Computed values

Task: estimate the HSE06 on r2SCAN geometries result for an In atom (bonded to 5 O at 1.99 to 2.40 Å) in amorphous In-Ga-Zn oxide (In:Ga:Zn = 4:1:1) (defect-free, quenched sample 2) (remark: such values missed their lab check, which had only other elements; a learned potential made the glass).
Answer: quadrupole coupling C_Q of ¹¹⁵In 390 MHz

Q: What does ωB97M-V/SMD//B3LYP-D4 give for the reaction in which water breaks the Si-F bond of aqueous SiH₃-F (model with 3 extra explicit waters, reacting associatively in pure water) (remark: this method missed its lab check)?
A: The electronic energy of the reactant complex relative to the separated reactants is -12.6 kJ/mol, the electronic energy of the first intermediate relative to the separated reactants (adduct) is -23.2 kJ/mol, the electronic energy of the second transition state relative to the separated reactants (2 H transfers) is 21.4 kJ/mol, the electronic energy of the second intermediate relative to the separated reactants (adduct) is 20.8 kJ/mol, the electronic energy of the third transition state relative to the separated reactants (Si-F breaks and 2 H transfers) is 23.1 kJ/mol and the electronic energy of the product complex relative to the separated reactants is -2.6 kJ/mol.

Task: estimate the optB88-vdW//rev-vdW-DF2 result for CH₃C(CH₂)C(CH₃)CH₃ on CsCl-structured RuSi(110), mixed Ru/Si termination (remark: the same calculation in rev-vdW-DF2 missed its lab check).
Answer: formation energy (against CH4(g) and H2(g)) 4.10 eV

Q: What does PBE0-D3(BJ)/SMD//B3LYP-D4 with no outer waters give for the aqueous conversion of [VO(O2)(H2O)4]⁺ (distorted pentagonal bipyramidal, singlet, ligand bound by 2 O) to [VO(O2)(H2O)3]⁺ (pentagonal pyramidal, singlet, ligand bound by 2 O) (balanced by liquid water; ligand, in any protonation state: peroxide) (remark: not checked against measurements)?
A: The standard Gibbs energy change at 25 °C is 14.5 kJ/mol.

Task: estimate the rev-vdW-DF2 result for BH₃* → BH₂* + H* on Ni(111) (remark: not checked against measurements).
Answer: reaction energy (each species adsorbed separately) -0.07 eV

Q: What does PBEsol on r2SCAN geometries give for Li in solid solution in orthorhombic titanium disilicide (Fddd, #70) (rich limits from the elemental reference phases or the onset of spontaneous vacancy formation, neglecting secondary compound phases) (remark: not checked against measurements)?
A: The equilibrium activation energy of diffusion as an interstitial, from its most stable site (Ti-rich) is 2.14 eV and the equilibrium activation energy of diffusion as an interstitial, from its most stable site (Si-rich) is 2.21 eV.

Q: What does r2SCAN+rVV10//rev-vdW-DF2 give for SiCl₃N(C(CH₃)(NCH₃))(CH₃)* → SiCl₂N(C(CH₃)(NCH₃))(CH₃)* + Cl* on Si-terminated RhSi(011) (MnP-type, b < a < c) (remark: the same calculation in rev-vdW-DF2 missed its lab check; a lower, chelated state may have been missed; the saddle is mainly another motion than the bond's breaking)?
A: The activation barrier from the adsorbed reactant is 0.54 eV.

Q: What does LAK ΔSCF on r2SCAN geometries give for a Ga atom (neighbours O at 1.84, 1.87 and 1.92 Å; H at 1.60 Å; nearest metal Ga at 3.07 Å; 1.6 Å from the defect) at interstitial H (charge -1; as H on metal; nearest metals Ga at 1.6 Å, Zn at 2.1 Å, Ga at 3.2 Å, Zn at 3.4 Å and In at 3.7 Å) in amorphous InGaZnO4 of low density (4.75 g/cm³) (remark: not checked against measurements; a learned potential made the glass; usually not the lowest form at this charge; without the cell's charged background, about 0.2 eV higher per unit of positive charge)?
A: The core-level Ga 2p binding-energy shift (relative to its element's mean in the defect-free film) is -0.25 eV.

Task: estimate the r2SCAN+rVV10 result for the reaction Ga(hfac)2* + F* + Hhfac(g) → Ga(hfac)3* + HF(g) at a top Ga atom (originally bonded to 5 F) on GaF3(01-12) at its fivefold site (2.01 nm² cell) (remark: not checked against measurements; a state may be metastable; crowded by its periodic images).
Answer: reaction energy of the ligand's uptake 0.67 eV

Q: What does r2SCAN give for F bound to the N vacancy in cubic hafnium(III) nitride (Fm3̄m, #225) (nearest neighbors of F: 6 Hf)?
A: The Bader charge of F is -0.94 e and the Bader volume of F is 10.4 Å³.

Task: estimate the ωB97M-V//ωB97X-D3(BJ) result for the gas-phase dissociative ionization e⁻ + SiH3I → SiH2I + H⁺ + 2 e⁻ (remark: not checked against measurements).
Answer: thermochemical threshold energy at 0 K 17.28 eV

Task: estimate the rev-vdW-DF2 on r2SCAN+rVV10 geometries result for the reaction Si-C + HF → Si-F + H-C of one molecule with one Si-C bond in amorphous Si-O-C network in which 9% of the atoms are C and none are H (model stoichiometry Si₄₂C₁₀O₆₄) (at one 2.05 Å Si–C bond selected for a low transition-state energy, attacked Si coordinated by 2 O and 2 C, leaving C by 4 Si at 100°, 101° and 113° to that bond) (remark: barely checked against measurements; the glass is a bond-switching model; probably about 0.2 eV too low, to judge by coupled cluster on molecules).
Answer: transition-state energy (relative to the free gas and the empty glass) 0.89 eV and activation barrier (from the molecule's lowest state beside the bond) 1.26 eV

Q: What does ωB97X-D3(BJ) give for gaseous SF5Cl (name: chloropentafluorosulfur)?
A: The zero-point energy is 0.527 eV, the lowest harmonic wavenumber is 269 cm-1 and the highest harmonic wavenumber is 928 cm-1.

Task: estimate the ωB97X-D3(BJ) result for the product complex of the gas-phase ligand exchange Ru(Me-amd)2(CO)2 + SiH2Cl2 → Ru(Me-amd)Cl(CO)2 + SiH2ClN(C(CH3)(NCH3))(CH3) (singlet; Me-amd: N,N'-dimethylacetamidinate).
Answer: entropy at 298 K and 1 bar relative to the separated reactants -212.7 J/(mol K) and total Hirshfeld charge on the first reactant's atoms 0.30 e

Q: What does PBE0-D3(BJ)/SMD//B3LYP-D4 give for Si–Si bond oxidation by H₂O₂ in water (SiH₂(OH)-Si(SiH₃)₂GeH₃ cluster model of SiGe) (3 extra explicit H2O, [etchant] = 1 M, multistep oxidation pathway) (remark: this method missed its lab check)?
A: The Gibbs energy of the reactant complex relative to the separated reactants (25 °C) is 16.3 kJ/mol, the Gibbs energy of the first intermediate relative to the separated reactants (adduct, 25 °C) is 72.5 kJ/mol, the Gibbs energy of the second intermediate relative to the separated reactants (adduct, 25 °C) is 49.7 kJ/mol, the Gibbs energy of the third transition state relative to the separated reactants (Si-O forms, Si-Si breaks, O-O breaks and H transfer, 25 °C) is 70.2 kJ/mol and the Gibbs energy of the product complex relative to the separated reactants (25 °C) is -457.4 kJ/mol.

Q: What does rev-vdW-DF2 give for the band of the O-H stretch of hydrogen-bonded OH bonded to Hf and Si (one mode per cell) at the reacting site before the step O-HfCl3* + N2H4 → O-HfCl2(NHNH2)* + HCl (earlier: HfCl4 binds at O-H and loses Cl as HCl) on α-cristobalite SiO₂(101) surface with 4.9 single silanol groups per nm² (1.6 nm² supercell) (remark: such values missed their lab check in r2SCAN+rVV10)?
A: The harmonic wavenumber is 3392 cm-1.

Q: What does HSE06 + Boltzmann transport with a constant mean free path give for hexagonal CaZnSn (P6₃/mmc, #194) (r2SCAN-optimized geometry) (remark: not checked against measurements; its Fermi surface is small, so slight doping could change this greatly)?
A: The transverse orbital magnetoresistance Δρ/ρ (averaged over three axes, with field times mean free path at 100 T nm) is 3.7 %, the transverse orbital magnetoresistance Δρ/ρ (averaged over three axes, with field times mean free path at 1000 T nm) is 180 %, the longitudinal orbital magnetoresistance Δρ/ρ (averaged over three axes, with field times mean free path at 100 T nm) is 0.72 % and the longitudinal orbital magnetoresistance Δρ/ρ (averaged over three axes, with field times mean free path at 1000 T nm) is 10 %.

Task: estimate the r2SCAN result for an O atom (bonded to 1 Ga and 3 Zn; 3.49 Å from the defect) at interstitial H (charge -1; as a hydroxyl; nearest metals Zn at 2.2 Å, In at 2.5 Å, In at 2.7 Å, Ga at 3.3 Å and Ga at 3.3 Å) in amorphous oxide with a metal composition of In:Ga:Zn = 3:1:2 (remark: not checked against measurements; a learned potential made the glass; the structure isn't a minimum in HSE06; it may ionize in a larger cell; metals trap two of the electrons, and in HSE06 such forms are almost never as stable as charge +1; includes a lasting rearrangement of the glass; without the cell's charged background, about 0.2 eV higher per unit of positive charge; with the core hole its sign may differ).
Answer: initial-state O 1s binding-energy shift (relative to its element's mean in the defect-free film) 0.17 eV and initial-state O 1s binding-energy shift (relative to the same atom without the defect) 0.00 eV

Q: What does r2SCAN give for the Ge_C–O_C center in cubic carbon (Fd3̄m, #227) (ground-state structure at each charge state q)?
A: The transition level above valence band (+1/0) is 1.65 eV, the pressure coefficient of the transition level's height above the valence band (+1/0) is -3 meV/GPa and the pressure coefficient of the transition level's depth below the conduction band (+1/0) is 8 meV/GPa.

Task: estimate the CCSD(T)//ωB97X-D3(BJ) result for gaseous OsO2 (name: osmium dioxide).
Answer: vertical ionization energy 10.16 eV

Task: estimate the PBEsol on r2SCAN+rVV10 geometries result for a free-standing (100) film of 6 cation layers cut from β (C2/m) Ga2O3 (indexed on a 12.2 × 3.0 × 5.8 Å cell, 2×1 cell, with 1 H2O taken up on each face per 35 Å² cell) (remark: not checked against measurements).
Answer: energy relative to the bulk β (C2/m) phase and free H2O at 0 K 54.0 meV per cation

Q: What does r2SCAN+rVV10//rev-vdW-DF2 give for an adlayer of atomic Rh on Rh(211) (1.07 nm² cell) (remark: not checked against measurements; at best metastable in rev-vdW-DF2; a forced packing, past saturation; the slab's lower magnetic state isn't used)?
A: The mean formation energy per adsorbate (17.8 per nm², against Rh(s)) is 0.27 eV.

Task: estimate the RPBE result for diffusion of the Cu vacancy along the (211) twin boundary in θ-CuAl2 (remark: not checked against measurements).
Answer: migration barrier (along [01-1]) 0.67 eV, migration barrier (in the plane, perpendicular to [01-1]) 0.67 eV, migration barrier in the easiest direction minus the bulk's 0.01 eV and migration barrier in the easiest direction minus the bulk's, plus the segregation energy -0.29 eV

Task: estimate the r2SCAN ΔSCF on r2SCAN+rVV10 geometries result for an N atom (in F2N; bonded to 2 F, and to Ge of the surface) of reacted NF3 (split into F2N (on Ge) and F (on Ge)) on p(2×2) asymmetric-dimer reconstruction of clean Ge(100) (surface coverage 0.78 nm⁻²) (remark: other products may be lower; less sure, as electrons probably drifted into a level that the hole pulls down).
Answer: core-level N 1s binding energy (from the vacuum level of the adsorbate-free surface, calibrated to one measured line) 406.17 eV